Computed values

Task: estimate the optPBE-vdW result for the Y-Ag-Al compound Y$_3$Ag$_4$Al$_2$ [C2/m].
Answer: formation energy from the elements -0.39 eV per atom

Q: What does PBEsol give for NiPtAu2Ag4 [Pm] (+3% biaxial strain in the (001) plane, other dimensions held)?
A: The DOS near E$_F$ (about ±0.2 eV) is 0.514 states/eV per atom, the energy relative to the unstrained structure is 28.69 meV per atom and the half-trace of the in-plane stress tensor (compression negative) is 8.911 GPa.